Calculated properties

## Ga2SbAs [Cm, monoclinic]
DFT (r2SCAN) results
average distance between Sb and its 4 nearest neighbours: 2.652 Å
average distance between As and its 4 nearest neighbours: 2.524 Å

## GaCuW2 [Pmmm, orthorhombic]
optPBE-vdW results
atomic volume: 15.0 Å³/atom

## ZnHgTe2 [I-42d, tetragonal], at p = 1.5 GPa
Stillinger-Weber (force field) results
lowest zone-centre optic mode frequency (negative when imaginary): 60.09 1/cm

## Ga2InSb3 [Imm2, orthorhombic]
DFT-PBEsol results
shear modulus (VRH average): 26.33 GPa
modulus of elasticity (Hill average): 66.82 GPa
Voigt-Reuss-Hill Poisson ratio ν_VRH: 0.269
Vickers hardness predicted by an empirical model: 3.976 GPa
v_L (polycrystal): 3.848 km s⁻¹
polycrystalline transverse sound velocity: 2.164 km s⁻¹

## AgC2N3 [Cmcm, orthorhombic]
rev-vdW-DF2 results
m_e*: 0.40 m_e

## MgAl2GeO6 [R3]
r2SCAN+D3(BJ)-ATM results
remark: doubtful: it includes the strain energy of another functional's geometry
formation enthalpy: -2.84 eV per atom

## AlCuRu2 [P4mm, tetragonal]
HISS results
computed electronic band gap: 0.00 eV

## SnCd4SiO8 [I-4, tetragonal]
DFT-PBEsol results
formation enthalpy: -1.51 eV per atom

## Ti5Ga [Cmmm], +1% uniaxial strain along [001]
DFT-PBEsol results
D(E) averaged from about 0.2 eV below to about 0.2 eV above E_F: 1.260 states/eV per atom
E(ε) − E(0): 0.470 meV/atom
tension-positive uniaxial stress: 0.748 GPa

## KSbSe2 [R-3m]
PET-OMat-S+D3(BJ) (machine-learned potential) results
stiffness matrix element C44: 26.71 GPa
Voigt-Reuss-Hill Poisson ratio ν_VRH: 0.259
v_L (polycrystal): 3.817 km s⁻¹
polycrystalline transverse sound velocity: 2.177 km s⁻¹
Debye temperature Θ_D from the average sound velocity: 235.6 K

## Cd5ZnSe6 [C2, monoclinic]
DFT (r2SCAN) results
formation enthalpy: -0.67 eV per atom

## FrPtCl6 [R-3m]
DFT (r2SCAN) results
bulk modulus B: 13 GPa

## 1T-VSe2, -2% uniaxial deformation along [0001]
DFT (LDA) results
computed electronic band gap: 0.00 eV

## Pd2YAl [P4/mmm, tetragonal], using the MgYPd2 cell parameters
DFT (LDA) results
D(E) averaged from about 0.2 eV below to about 0.2 eV above E_F: 0.490 states/eV per atom
Fermi velocity averaged over the Fermi surface: 6.244 10⁵ m/s

## MgCu2GeTe4 [I-42m, tetragonal]
LMBJ results
hole conductivity effective mass (directional harmonic mean): 0.244 m_e

## MoNb2O8 [Cmm2, orthorhombic]
TASK results
hole conductivity effective mass (directional harmonic mean): 2.232 m_e